Calculated properties

With r²SCAN, we obtain for CaMg2Cu3 [P63/mmc] an occupation n_3d per Cu atom of 9.9 and an occupied Cu 3d band center relative to the Fermi level of -2.99 eV.
Calculations on Ba2Ni2ClF7 [P21/m] with r²SCAN+U yield an occupation n_2p per F atom of 5.8 and a mean energy of the filled fluorine 2p states measured from the valence band edge of -2.58 eV.
With r²SCAN, we obtain for Fe6Ge2Si [P-62m] an occupation n_3p per Si atom of 3.1 and an occupied Si 3p band center relative to the Fermi level of -4.91 eV.
With r²SCAN+rVV10, we obtain for C<sub>20</sub>H<sub>20</sub>AsF<sub>6</sub>O<sub>4</sub>S<sub>12</sub> [P-1] an occupation n_4p per As atom of 0.9, an occupied As 4p band center relative to the Fermi level of -8.99 eV, an occupation n_2p per O atom of 4.2, an occupied O 2p band center relative to the Fermi level of -5.31 eV, an occupation n_3p per S atom of 3.8 and an occupied S 3p band center relative to the Fermi level of -4.57 eV.
Calculations on SrPt2GeSb [P21/m] with r²SCAN yield an occupation n_5s per Sb atom of 1.7, an occupied Sb 5s band center relative to the Fermi level of -10.12 eV, an occupation n_5p per Sb atom of 3.6 and an occupied Sb 5p band center relative to the Fermi level of -3.93 eV.
Calculations on Au2 C1 O1 Sc6 [Fm-3m] with r²SCAN yield an occupation n_3d per Sc atom of 1.8, an occupied Sc 3d band center relative to the Fermi level of -2.01 eV, an occupation n_5d per Au atom of 9.5, an occupied Au 5d band center relative to the Fermi level of -4.61 eV, an occupation n_2p per C atom of 3.5 and an occupied C 2p band center relative to the Fermi level of -2.85 eV.
Calculations on Y3IrPtIn3 [P-6] with r²SCAN yield an occupation n_4d per Y atom of 2.1, an occupied Y 4d band center relative to the Fermi level of -2.52 eV, an occupation n_5d per Ir atom of 8.1, an occupied Ir 5d band center relative to the Fermi level of -2.37 eV, an occupation n_5d per Pt atom of 9.0 and an occupied Pt 5d band center relative to the Fermi level of -3.32 eV.
Calculations on HgAs2Cl6 [C2/c] with r²SCAN+rVV10 yield an occupation n_5d per Hg atom of 10, an occupied Hg 5d band center relative to the Fermi level of -6.91 eV, an occupation n_4s per As atom of 1.4, an occupied As 4s band center relative to the Fermi level of -10.44 eV, an occupation n_4p per As atom of 2.0 and an occupied As 4p band center relative to the Fermi level of -6.38 eV.
Calculations on Ba3Sr4Ca2 [C2/m] with r²SCAN yield an occupation n_5p per Ba atom of 6.0 and an occupied Ba 5p band center relative to the Fermi level of -14.60 eV.
Calculations on Cu5 Lu3 S8 Tl2 [Cm] with r²SCAN yield an occupation n_3d per Cu atom of 9.7, a mean energy of the filled copper 3d states measured from the valence band edge of -2.19 eV, an occupation n_3p per S atom of 4.8 and a mean energy of the filled sulfur 3p states measured from the valence band edge of -3.76 eV.
With r²SCAN, we obtain for Fe2 Zr3 [P4/mmm] an occupation n_4d per Zr atom of 3.2, an occupied Zr 4d band center relative to the Fermi level of -1.79 eV, an occupation n_3d per Fe atom of 6.9 and an occupied Fe 3d band center relative to the Fermi level of -1.59 eV.
Calculations on In6 Pt4 Y1 [I-42m] with r²SCAN yield an occupation n_4d per Y atom of 1.9, an occupied Y 4d band center relative to the Fermi level of -2.61 eV, an occupation n_5d per Pt atom of 9.0, an occupied Pt 5d band center relative to the Fermi level of -3.52 eV, an occupation n_5s per In atom of 1.2 and an occupied In 5s band center relative to the Fermi level of -5.79 eV.
Calculations on O7 S1 Te1 Th1 [P2<sub>1</sub>/c] with r²SCAN+rVV10 yield an occupation n_6d per Th atom of 1.3, a mean energy of the filled thorium 6d states measured from the valence band edge of -3.43 eV, an occupation n_5f per Th atom of 0.6, a mean energy of the filled thorium 5f states measured from the valence band edge of -2.01 eV, an occupation n_5s per Te atom of 1.4 and a mean energy of the filled tellurium 5s states measured from the valence band edge of -7.47 eV.
With r²SCAN, we obtain for O2 Sc1 Se1 Y1 [P2<sub>1</sub>/m] an occupation n_4p per Se atom of 4.9 and a mean energy of the filled selenium 4p states measured from the valence band edge of -1.54 eV.
Calculations on Mg1 Mo1 Ni1 O9 P2 [Pnma] with r²SCAN+U yield an occupation n_3d per Ni atom of 8.2, a mean energy of the filled nickel 3d states measured from the valence band edge of -3.44 eV, an occupation n_4d per Mo atom of 3.7, a mean energy of the filled molybdenum 4d states measured from the valence band edge of -4.13 eV, an occupation n_3p per P atom of 1.0 and a mean energy of the filled phosphorus 3p states measured from the valence band edge of -7.04 eV.
With r²SCAN, we obtain for Cu6 Ga6 Y1 [Immm] an occupation n_4p per Ga atom of 2.4 and an occupied Ga 4p band center relative to the Fermi level of -3.89 eV.
Calculations on Ba8 N7 Ni6 [C2/c] with r²SCAN yield an occupation n_5p per Ba atom of 6.0, a mean energy of the filled barium 5p states measured from the valence band edge of -13.71 eV, an occupation n_3d per Ni atom of 8.7, a mean energy of the filled nickel 3d states measured from the valence band edge of -2.24 eV, an occupation n_2p per N atom of 4.5 and a mean energy of the filled nitrogen 2p states measured from the valence band edge of -3.48 eV.
Calculations on Ag1 Cl4 Cs1 Cu2 [I222] with r²SCAN+rVV10 yield an occupation n_5p per Cs atom of 6.0, a mean energy of the filled cesium 5p states measured from the valence band edge of -7.77 eV, an occupation n_4d per Ag atom of 9.9, a mean energy of the filled silver 4d states measured from the valence band edge of -2.68 eV, an occupation n_3d per Cu atom of 9.7 and a mean energy of the filled copper 3d states measured from the valence band edge of -1.19 eV.
Calculations on Au1 Bi2 Ni1 [P-3m1] with r²SCAN yield an occupation n_3d per Ni atom of 9.0, an occupied Ni 3d band center relative to the Fermi level of -1.63 eV, an occupation n_5d per Au atom of 9.7, an occupied Au 5d band center relative to the Fermi level of -4.69 eV, an occupation n_6s per Bi atom of 1.9 and an occupied Bi 6s band center relative to the Fermi level of -11.02 eV.
Calculations on Sc2TiInC [P4/mmm] with r²SCAN yield an occupation n_3d per Sc atom of 1.8, an occupied Sc 3d band center relative to the Fermi level of -2.17 eV, an occupation n_3d per Ti atom of 2.7, an occupied Ti 3d band center relative to the Fermi level of -1.85 eV, an occupation n_5s per In atom of 1.2 and an occupied In 5s band center relative to the Fermi level of -6.10 eV.
Calculations on Ag1 Cu1 Y2 [P4/mmm] with r²SCAN yield an occupation n_4d per Y atom of 2.2, an occupied Y 4d band center relative to the Fermi level of -1.87 eV, an occupation n_3d per Cu atom of 9.7, an occupied Cu 3d band center relative to the Fermi level of -3.09 eV, an occupation n_4d per Ag atom of 9.7 and an occupied Ag 4d band center relative to the Fermi level of -5.28 eV.
Calculations on Ca2Co(CN)2 [Ibam] with r²SCAN yield an occupation n_3d per Co atom of 7.8, an occupied Co 3d band center relative to the Fermi level of -2.76 eV, an occupation n_2p per C atom of 2.9, an occupied C 2p band center relative to the Fermi level of -6.30 eV, an occupation n_2p per N atom of 4.2 and an occupied N 2p band center relative to the Fermi level of -5.66 eV.
Calculations on Rh1 Y4 [I4<sub>1</sub>/amd] with r²SCAN yield an occupation n_4d per Y atom of 2.0, an occupied Y 4d band center relative to the Fermi level of -1.41 eV, an occupation n_4d per Rh atom of 8.4 and an occupied Rh 4d band center relative to the Fermi level of -3.06 eV.
Calculations on Sr2NiP2 [C2/m] with r²SCAN yield an occupation n_3d per Ni atom of 9.0, an occupied Ni 3d band center relative to the Fermi level of -1.70 eV, an occupation n_3p per P atom of 4.4 and an occupied P 3p band center relative to the Fermi level of -2.65 eV.
Calculations on La2Rh3IrGe4 [P-4m2] with r²SCAN yield an occupation n_5d per La atom of 2.1, an occupied La 5d band center relative to the Fermi level of -2.76 eV, an occupation n_4f per La atom of 0.2, an occupied La 4f band center relative to the Fermi level of -1.90 eV, an occupation n_4d per Rh atom of 8.4 and an occupied Rh 4d band center relative to the Fermi level of -2.74 eV.
Calculations on LaInGaSn [Pmmm] with r²SCAN yield an occupation n_5d per La atom of 2.5, an occupied La 5d band center relative to the Fermi level of -2.42 eV, an occupation n_4f per La atom of 0.2, an occupied La 4f band center relative to the Fermi level of -1.25 eV, an occupation n_5s per In atom of 1.2 and an occupied In 5s band center relative to the Fermi level of -5.14 eV.
Calculations on Bi2 S4 Sr1 [Pnma] with r²SCAN+rVV10 yield an occupation n_6s per Bi atom of 2.0, a mean energy of the filled bismuth 6s states measured from the valence band edge of -9.82 eV, an occupation n_6p per Bi atom of 2.1, an occupation n_3p per S atom of 4.9 and a mean energy of the filled sulfur 3p states measured from the valence band edge of -2.10 eV.
Calculations on In3 Sc5 Y1 [P6<sub>3</sub>/mcm] with r²SCAN yield an occupation n_5p per In atom of 2.8 and an occupied In 5p band center relative to the Fermi level of -1.81 eV.
Calculations on NH4H2PO3 [P21/c] with r²SCAN+rVV10 yield an occupation n_2p per O atom of 5.0 and a mean energy of the filled oxygen 2p states measured from the valence band edge of -2.16 eV.
Calculations on CsAg2Hg2F7 [I4/mmm] with r²SCAN yield an occupation n_2p per F atom of 5.7 and an occupied F 2p band center relative to the Fermi level of -3.99 eV.
Calculations on Ga2 Ir1 Sr1 [Pmmn] with r²SCAN yield an occupation n_5d per Ir atom of 8.2, an occupied Ir 5d band center relative to the Fermi level of -2.61 eV, an occupation n_4s per Ga atom of 1.2, an occupied Ga 4s band center relative to the Fermi level of -6.72 eV, an occupation n_4p per Ga atom of 2.3 and an occupied Ga 4p band center relative to the Fermi level of -3.28 eV.
With r²SCAN, we obtain for ScMo2B2 [P4/mbm] an occupation n_3d per Sc atom of 1.9, an occupied Sc 3d band center relative to the Fermi level of -2.13 eV, an occupation n_4d per Mo atom of 5.2, an occupied Mo 4d band center relative to the Fermi level of -2.48 eV, an occupation n_2p per B atom of 2.5 and an occupied B 2p band center relative to the Fermi level of -3.65 eV.